Calculated properties

At the PBEsol on rescaled r2SCAN geometries level, the Cl_Mo + O_i defect complex in molybdenum (space group Im-3m, no. 229) (108-site cell, 2.36 Å separation, no common host neighbours, O with 5 Mo neighbours) (remark: not checked against measurements; the interaction reaches far, so further shells and periodic images may matter) shows a binding energy (positive if they attract) of 1.924 eV.
According to PBEsol on rescaled r2SCAN geometries, the W_Ru + O_i defect complex in ruthenium metal (space group P63/mmc, no. 194) (96-site cell, 1.92 Å separation, no common host neighbours, O with 3 Ru neighbours) (remark: not checked against measurements; the interaction reaches far, so further shells and periodic images may matter) has a binding energy (positive if they attract) of 0.359 eV.
At the RPBE on rescaled r2SCAN geometries level, the defect pair of copper and off-center sulfur, each replacing one aluminum atom, in aluminium (space group Fm-3m, no. 225) (separated by 4.34 Å, their lattice sites by 3.99 Å, no host atom adjacent to both, 3 Al around S, 108-site supercell) (remark: the same calculation in r2SCAN missed its lab check on indium's pairs in Cu and Ag; may include binding to the vacancy beside S; may not be converged with the k-mesh) shows a binding energy (positive if they attract) of -0.001 eV.
At the RPBE on rescaled r2SCAN geometries level, the Ir_Cu + H_i defect complex in copper (space group Fm-3m, no. 225) (separated by 3.20 Å, 3 host atoms adjacent to both, 6 Cu around H, 108-site supercell) (remark: not checked against measurements) shows a binding energy (positive if they attract) of -0.051 eV.